| Formula | Space group | System | Method | Remark | Result |
|---|---|---|---|---|---|
| a-SiO2 with an OH site density of 4.1 sites/nm² | - | reaction O-[C3H9Si]* + MoOCl4 → O-MoOCl3* + [C3H9Si]Cl at a full inhibitor layer of (dimethylamino)trimethylsilane (bound by SiMe3(NMe2) + H* → SiC3H9* + C2H7N; 2.8 per nm²), less one molecule per cell,, cell footprint 1.45 nm², gas pressure set to 10 Pa | transition-state theory on r2SCAN+rVV10 | not checked against measurements; from a constrained structure, not a true saddle; one patch of a glass that a learned potential made; the slab has a lower form; with estimated vibrations | log10 A (s⁻¹), reaction from the adsorbed state, 400 °C 12.4; log k (base 10, k in s⁻¹) for the surface reaction from the adsorbed state at 400 °C -2.1 |
| CH3CH2CH2CH2(ads) on CoSi(100) with Co/Si termination | - | - | optB88-vdW//rev-vdW-DF2 | the same calculation in rev-vdW-DF2 missed its lab check | E_form using CH4 gas and H2 gas as references 1.67 eV |
| AlH(N(CH3)3) adsorbed on Al/Rh-terminated RhAl(110) | - | - | RPBE//rev-vdW-DF2 | the same calculation in rev-vdW-DF2 missed its lab check | E_f (vs. Al(s), CH4(g), NH3(g), H2(g)) 1.76 eV |
| interstitial H near the interface of SiO2 with GaN of either polarity | - | 3.4 Å into the amorphous SiO2 from interface 2, the N face, (000-1), of GaN against SiO2, bonded to 1 O at charge +1, bonded to 1 Ga at charge -1, Fermi level at the VBM of GaN, against H2 molecules | HISS | one site in one model; includes a wider rearrangement of the stack; not checked against measurements | formation energy, charge state -1 3.76 eV |
| GaN (gallium(III) nitride) | #186 | undissociated basal screw dislocation, Burgers vector 1/3⟨11-20⟩, line along ⟨11-20⟩, core structure: shuffle set, in the middle of a six-membered ring, dipole array with cores 16 Å apart | r²SCAN | not checked against measurements | θ_min (dislocation core) 91 °; maximum bond angle at the dislocation core 130 °; (ΔV/V_bulk)_min of the atomic Voronoi cells at the core -1.8 %; maximum change in atomic Voronoi volume relative to bulk at the dislocation core 3.2 % |
| perovskite BaTiO3 with 1 Ca for Ti and 1 O vacancy in 8 formula units | - | lowest arrangement found, stress-free, space group P1, pseudocubic axes a ≤ b ≤ c | PBEsol | not checked against measurements; a lower form of the perovskite cell exists; functionals give different space groups; includes local shifts around the defects | site-averaged Ti polar displacement δa 0.011 Å; average polar displacement of Ti along b 0.065 Å; mean Ti polar displacement along the c axis 0.060 Å |
| monoclinic HfO2(010) between TiN(001) electrodes with 3.7 more O per nm² | - | N vacancy (4.2 Å into the electrode from the electrode's outer plane; nearest its centre are Ti at 2.1 Å, Ti at 2.2 Å and Ti at 2.2 Å) in a stack | PBEsol on r2SCAN geometries | atoms' shifts narrowly missed their lab check; one small model of the interface | initial-state Ti 2p XPS shift produced by the defect at a single atomic site 2.1 Å from its center -0.27 eV; defect-induced Ti 2p XPS binding energy shift in the initial-state approximation, averaged over the 4 atoms forming the lower-valued of 2 sets located 2.2 Å from the center of the defect -0.33 eV; change in Ti 2p binding energy on introducing the defect (initial-state model, single atom, higher in value of 2 kinds of site 2.2 Å from the defect centre) -0.28 eV; change in N 1s binding energy on introducing the defect (initial-state model, 2-atom average at 2.9 Å from the defect centre) 0.06 eV; defect-induced N 1s XPS binding energy shift in the initial-state approximation, averaged over the 7 atoms forming the lower-valued of 2 sets located 3.0 Å from the center of the defect 0.05 eV; change in N 1s binding energy on introducing the defect (initial-state model, single atom, higher in value of 2 kinds of site 3.0 Å from the defect centre) 0.11 eV |
| amorphous In-Ga-Zn oxide (In:Ga:Zn = 3:1:1) | - | O atom (bonded to 2 In, 1 Ga and 1 Zn; 2.77 Å from the defect) at an O vacancy (charge 0; the missing O was bonded to 3 In and 1 Ga; nearest metals Ga at 1.6 Å, In at 1.8 Å, In at 2.4 Å, In at 2.7 Å and In at 3.4 Å) | r²SCAN | not checked against measurements; a learned potential made the glass; with the core hole its sign may differ | initial-state contribution to the O 1s binding energy shift from the average over O atoms in the defect-free film 0.40 eV; initial-state contribution to the O 1s binding energy shift, referenced to the same atom with no defect present 0.23 eV |
| the aqueous reaction H2O + Ga(OH)2(PH2)(H2O) → PH3 + Ga(OH)3(H2O) | - | undissociated molecules at 1 mol/L in pure water, no explicit solvent | LC-ωPBE-D3(BJ)/SMD//B3LYP-D4 | checked against only a few measurements | Gibbs free energy change for the reaction at 25 °C -17.4 kJ/mol |
| the gas-phase reaction SiH3Cl + H2O → SiH2Cl(OH) + H2 | - | - | r2SCAN-D4//PBE0-D3(BJ) | not checked against measurements; the barrier from the reactants' complex may be much higher | ΔH‡ (298 K), one step, relative to separated reactants 112.8 kJ/mol |
| CHCHCH adsorbed on Si-terminated t-MoSi2(112) | - | - | rev-vdW-DF2 | - | shortest adsorbate-to-substrate C–Si bond distance 1.86 Å; shortest adsorbate-to-substrate C–Mo bond distance 2.33 Å; longest C-H bond length in the adsorbate 1.11 Å; longest C-C bond length in the adsorbate 1.48 Å |
| a-In–Ga–Zn–O with cation ratio In:Ga:Zn = 4:1:1 | - | O atom (bonded to 2 In, 1 Ga and 1 Zn at 1.99 to 2.23 Å), sample 4, generated by quenching, no defect introduced | r2SCAN with semicore states | such values missed their lab check; a learned potential made the glass | C_Q(¹⁷O) 2.89 MHz |
| surface-hydroxylated (0001) α-Al2O3 (areal density of bridging OH = 15.3 nm⁻²) | - | surface O atom (bonded to H and 2 Al, and to Al of the adsorbate; donating 2 H bonds to O; 0.2 Å above the adsorbate-free surface's top heavy atom) beside intact adsorbed AlMe2F, θ = 0.73 nm⁻² | r2SCAN+rVV10 | - | length of the O–H bond 0.99 Å; shortest O–Al bond length 1.90 Å; max. O-Al bond distance 2.19 Å; bond length between surface O and adsorbate Al 1.89 Å; minimum d(H···A) for hydrogen bonds donated to O 2.02 Å |
| the gas-phase dissociative electron attachment e⁻ + SiMe3Et → SiMe3⁻ + C2H5 | - | - | CCSD(T)//ωB97X-D3(BJ) | not checked against measurements | thermodynamic threshold energy at 0 K 2.86 eV |
| sinoite (disilicon dinitride oxide) | - | Co(i), using elemental reference phases for the atomic chemical potentials | r2SCAN with HSE06 band edges | a lower state may be missing; not checked against measurements | energy of defect formation with the Fermi level at the gap centre 3.15 eV; preferred defect charge q with the electron chemical potential at mid-gap 1 e |
| gas-phase reaction Al(N(CH3)2)2(MeCp) → Al(MeCp) + CH3N(CH3)N(CH3)CH3 | - | - | r2SCAN+rVV10//PBE0-D3(BJ) | not checked against measurements | enthalpy change for the reaction at 298 K 279.5 kJ/mol |
| silicon (100)-(2×1) with a single hydrogen on each dimer atom | - | etch step (*Si)2(*SiH)SiF + HF(g) + H2O(g) → (*Si)2SiF2 + *SiH2 + H2O(g) (HF breaking the Si-Si dimer bond, with H2O as the proton's relay), A = 1.18 nm² per surface cell | r2SCAN+rVV10 | not checked against measurements | total adsorption energy of both molecules before reaction, negative if bound -0.83 eV; overall reaction energy, separated reactants to separated products -1.59 eV; reaction energy from the separated reactants to the adsorbed products, before desorption -1.82 eV; product desorption energy 0.23 eV |
| a shorted capacitor of polar (Pca21) Hf0.5Zr0.5O2 (001) between Ta-ended TaN(111) electrodes | - | 8 cation planes thick, ordered alloy, rock-salt TaN strained to fit the film, abrupt single-domain model, polarization counted from cubic fluorite | spin-polarized r2SCAN+rVV10 on geometries relaxed without spin | the same calculation in r2SCAN+rVV10 missed its lab check; an electrode reconstructed; includes any change in the interface's bonding | change in electron Schottky barrier height on polarization reversal (P away from minus toward the electrode) -0.62 eV |
| MoP (molybdenum phosphide) | #187 | isolated 1.75 nm thick (0001) slab, 11-atomic-layer slab, Mo termination on both surfaces, ordered F overlayer adsorbed on the upper one at a coverage of 5.5 atoms/nm², 300 K, current ∥ [1-100] | PBEsol on rescaled r2SCAN geometries | not checked against measurements | width-normalized ballistic conductance at ΔEF = -0.2 eV 14.8 G₀/nm; width-normalized ballistic conductance at ΔEF = -0.1 eV 13.6 G₀/nm; width-normalized ballistic conductance at ΔEF = +0.1 eV 13.7 G₀/nm; width-normalized ballistic conductance at ΔEF = +0.2 eV 13.0 G₀/nm |
| the gas-phase protolysis Cu(iPr-amd) + CH3OH → Cu(CH3O) + HiPr-amd | - | HiPr-amd: N,N'-diisopropylacetamidine, iPr-amd: N,N'-diisopropylacetamidinate | ωB97M-V//ωB97X-D3(BJ) | this method missed its lab check on transition metals' reaction enthalpies | molar reaction enthalpy ΔrH at T = 298 K 59.5 kJ/mol; reaction free energy ΔG at 100 °C and 1 bar 54.0 kJ/mol; reaction free energy ΔG at 200 °C and 1 bar 52.3 kJ/mol; reaction free energy ΔG at 300 °C and 1 bar 50.6 kJ/mol; reaction free energy ΔG at 400 °C and 1 bar 48.8 kJ/mol |
| attack of HF2⁻, accompanied by NH4⁺, that cleaves the Si–O bond of Si(OSiH3)2F-OSiH3 (a molecular model of SiO2) in water | - | with 3 extra water molecules treated explicitly, 1 mol L⁻¹ preassembled etchant, via an associative pathway | PBE0-D3(BJ)/SMD//B3LYP-D4 | this method missed its lab check | Gibbs energy of activation at 25 °C taken as the largest increase from the reactants or any preceding minimum 60.4 kJ/mol; log10 of the Eyring rate constant per bond (s⁻¹) at 25 °C and 1 M preassociated etchant 2.2 |
| monoclinic hafnium dioxide | - | N(O)–H(i), charge -1, spin 1/2, on the O site with 3 Hf at a mean 2.08 Å, about C1 symmetry, nucleus: Hf with 7 O at 2.02 to 2.26 Å, 3.31 Å from the atom with the most spin | r2SCAN on HSE06 geometries | hardly checked against measurements for such a metal; this charge is never the stable one; the orbital term is left out, and may be large; the isotropic part lacks core polarization | A_iso(¹⁷⁷Hf) -11.2 MHz; ¹⁷⁷Hf anisotropic hyperfine parameter b (A∥ = a + 2b) 1.73 MHz |
| BHF2* on W(110) | - | - | rev-vdW-DF2 | this method missed its lab check | ΔE_ads (negative for stable adsorption) -1.22 eV; formation energy w.r.t. HF(g) + BH3(g) + H2(g) -4.18 eV |
| ZnSe (zinc(II) selenide) | #216 | 30-degree Shockley partial, Burgers vector 1/6⟨112⟩, line along ⟨110⟩, glide plane (111), core structure: glide set, unreconstructed, dipole array with cores 19 Å apart | dielectric-dependent r2SCAN hybrid on r2SCAN geometries | the same calculation in r2SCAN missed its lab check | core energy relative to the lowest-energy core structure in r2SCAN, average of the Se and Zn cores 0.001 eV/Å |
| amorphous gallium-zinc oxide (1:2 Ga:Zn) | - | Ga atom (neighbours O at 1.83, 1.86, 1.86 and 1.90 Å; nearest metal Ga at 3.00 Å; 2.71 Å from the defect) at interstitial H (charge 0; as H on metal; nearest metals Zn at 1.7 Å, Ga at 1.9 Å, Ga at 2.7 Å, Zn at 2.9 Å and Ga at 2.9 Å) | r²SCAN | a learned potential made the glass; the structure isn't a minimum in HSE06; this method's Ga and In couplings were 30 to 70% too small in two measured radicals; the isotropic part lacks core polarization; this form is never the stable one in HSE06 | isotropic hyperfine coupling a_iso of gallium-69 -25.5 MHz; smallest-magnitude principal value of the ⁶⁹Ga hyperfine tensor -24.4 MHz; ⁶⁹Ga hyperfine tensor eigenvalue of second-largest magnitude -25.8 MHz; ⁶⁹Ga hyperfine tensor eigenvalue of greatest magnitude -26.3 MHz |
| hydrogenated amorphous silicon nitride (SiN:H) with 20% H (modelled as Si44N62H26) | - | reaction Si-H + H2S → Si-SH + H2 of one molecule with one Si-H bond, at one 1.48 Å bond picked as typical, with the attacked Si bonded to 2 H and 2 N, and the leaving H to 1 Si | rev-vdW-DF2 on r2SCAN+rVV10 geometries | barely checked against measurements; the glass is a bond-switching model; other bonds change too; probably about 0.2 eV too low, to judge by coupled cluster on molecules | energy of the activated complex relative to the free gas and the bare glass 1.96 eV |
| In2O3 in the amorphous phase | - | In atom (bonded to 5 O; 3.75 Å from the defect) at an O vacancy holding one H (charge -1; as H on metal; the missing O was bonded to 3 In; nearest metals In at 1.8 Å, In at 1.9 Å, In at 2.2 Å, In at 3.5 Å and In at 3.5 Å) | LAK on r2SCAN geometries | such values missed their lab check, which had only other elements; a learned potential made the glass; it may ionize in a larger cell; metals trap two of the electrons, and in HSE06 such forms are almost never as stable as charge +1 | ¹¹⁵In quadrupole coupling C_Q (eQV_zz/h) -374 MHz |
| aqueous cleavage of the Si-Si bond of SiH3-SiH3 (a cluster model of silicon) by F⁻ with NH4⁺ | - | with 3 extra water molecules treated explicitly, 1 mol L⁻¹ preassembled etchant, via an associative pathway | LC-ωPBE-D3(BJ)/SMD//B3LYP-D4 | this method missed its lab check; rough, as its top isn't a saddle | Gibbs energy of activation at 25 °C taken as the largest increase from the reactants or any preceding minimum 113.8 kJ/mol; log10 of the Eyring rate constant per bond (s⁻¹) at 25 °C and 1 M preassociated etchant -7.1 |
| the gas-phase protolysis TiBr4 + H2O2 → Ti(OOH)Br3 + HBr | - | - | CCSD(T)//ωB97X-D3(BJ) | the same calculation in ωB97M-V missed its lab check on activation energies; its basis overbinds saddles with such heavy atoms, so the barrier is probably too low | activation enthalpy at 298 K relative to the separated reactants on the singlet surface 20.4 kJ/mol |
| Nb–I bond cleavage in adsorbed NbI, leaving Nb* and I*, on NbSi2(10-12) with Si termination | - | - | r2SCAN+rVV10//rev-vdW-DF2 | this method puts whole depositions too far uphill; the surface itself rearranges | reaction energy relative to isolated adsorbed species, without coadsorbate interactions 0.43 eV |
| β-Si3N4(0001) surface with 6.0 NH2 and 6.0 NH groups per nm² | - | Hf atom (bonded to 4 Cl, and to N of the surface) of intact adsorbed HfCl4, θ = 0.67 nm⁻² | r2SCAN ΔSCF on r2SCAN+rVV10 geometries | its lab check passed, but had no case like this; its calibration, in a metal, may not carry over; less sure, as electrons probably drifted into a level that the hole pulls down; less sure for a transition metal in a compound | Hf 4f7/2 XPS binding energy referred to the vacuum level of the surface before adsorption and calibrated to a single measured peak 21.63 eV |
| 4H-silicon carbide | #186 | Ti(i), spin state with total moment 3 μB for defect charge +1 and 2 μB for defect charge 0 | HISS | the spin is unsure; from an extrapolated curve; such barriers missed their lab check, and real ones can be far lower | classical thermal barrier for electron capture from the 1D configuration-coordinate model, starting charge state +1 0.00 eV |